crystal	symmetry	system	functional	remark	surface formation energy [J m⁻²]	lab value
Pb3CdS4	R-3m	(11-20) surface, 10.2 Å film	PET-OMat-S (machine-learned potential)	-	0.32	-
orthorhombic MgAl₂(010) surface	Cmmm	12.6 Å film	DFT (r2SCAN)	doubtful: it includes the strain energy of another functional's geometry	0.88	-
trigonal VMoN₂(101̄0) surface	P3̄m1	7.2 Å film	DFT (r2SCAN)	doubtful: it includes the strain energy of another functional's geometry	2.37	-
trigonal Ba₂TiNbS₆(101̄0) surface	P3̄m1	11.7 Å film	DFT-PBEsol	-	0.29	-
trigonal HgGeNAs(112̄0) surface	P3m1	5.8 Å film	TPSS	doubtful: it includes the strain energy of another functional's geometry	0.36	-
MgBe2As2	P-3m1	(11-20) surface, 15.1 Å film	LAK	doubtful: it includes the strain energy of another functional's geometry	0.64	-
aurostibite (gold diantimonide)	-	(001) slab, 6.7 Å film	r2SCAN+rVV10	doubtful: it includes the strain energy of another functional's geometry	0.62	-
CoTa2O6	P42/mnm	(001) surface, 4.5 Å film	PET-OMat-S (machine-learned potential)	-	2.49	-
Ti2Pd3	Cmcm	(001) surface, 6.8 Å film	CHGNet 0.3.0 (machine-learned potential)	-	0.96	-
rock-salt lead sulphide(001) surface	-	11.9 Å film	revTPSS	doubtful: it includes the strain energy of another functional's geometry	0.19	-
orthorhombic LiNb₂O₅(010) surface	Pmmn	6.1 Å film	DFT-PBEsol	-	1.02	-
L10 CoPt	P4/mmm	(110) surface, 3.8 Å film	DFT-PBE	-	2.10	-
tetragonal MgAg₃(100) surface	I4/mmm	4.1 Å film	DFT (r2SCAN)	doubtful: it includes the strain energy of another functional's geometry	1.03	-
monoclinic KAgSb₂S₄(100) surface	C2	13.6 Å film	DFT-PBEsol	-	0.09	-
monoclinic ScGaO₃(100) surface	C2/m	19.0 Å film	DFT-PBE	-	0.51	-
rhombohedral ReRu(101̄0) surface	R3̄m	4.7 Å film	vdW-DF-C09	doubtful: it includes the strain energy of another functional's geometry	3.66	-
trigonal ordered Mg₀.₅Zn₀.₅O(112̄0) surface	P3m1	6.5 Å film	DFT (LDA)	doubtful: it includes the strain energy of another functional's geometry	1.42	-
trigonal ordered Ga₀.₅Al₀.₅P₀.₅As₀.₅(112̄0) surface	P3m1	3.9 Å film	DFT-PBEsol	-	0.65	-
monoclinic Ga₂Al₂SiO₈(001) surface	C2/m	14.9 Å film	DFT-PBEsol	-	1.59	-
tetragonal Ba₂Te₃(110) surface	I4₁md	7.0 Å film	WC	doubtful	0.50	-
zinc-blende InSb	F-43m	(110) surface, 9.4 Å film	revPBE	doubtful: it includes the strain energy of another functional's geometry	0.28	-
NiAs-type chromium monoantimonide(112̄0) surface	P6₃/mmc	6.0 Å film	DFT (LDA)	-	1.54	-
rhombohedral CaPbTe₂(112̄0) surface	R3̄m	9.0 Å film	DFT-PBEsol	-	0.47	-
tetragonal RuNiAl₃(100) surface	I4mm	7.6 Å film	SevenNet-l3i5 (machine-learned potential)	-	2.07	-
Si2As2O	Cmc21	(010) surface, 12.6 Å film	PBE+D3	doubtful: it includes the strain energy of another functional's geometry	0.76	-
rhombohedral Pb₄SnSe₄Te(112̄0) surface	R3m	8.7 Å film	MACE-MPA-0 (machine-learned potential)	-	0.20	-
orthorhombic TaWMo(110) surface	Fmm2	6.6 Å film	RPBE	doubtful: it includes the strain energy of another functional's geometry	3.28	-
monoclinic ordered Sc₀.₇₅In₀.₂₅N(010) surface	C2/m	6.5 Å film	DFT-PBE	-	2.12	-
Ga2AlN3	Imm2	(010) surface, 9.5 Å film	DFT-PBEsol	-	1.95	-
hcp Cu	P63/mmc	(0001) surface, 8.2 Å film	DFT (r2SCAN)	doubtful: it includes the strain energy of another functional's geometry	1.52	Cu (Fm-3m): mean surface energy 1.75 J/m² (in ultra high vacuum or helium)
tetragonal Ca₃Hg₂(100) surface	P4/mbm	16.7 Å film	PET-OMAD-S (machine-learned potential)	-	0.66	-
LuN	Fm-3m	(001) surface, 11.9 Å film	WC	doubtful: it includes the strain energy of another functional's geometry	1.31	-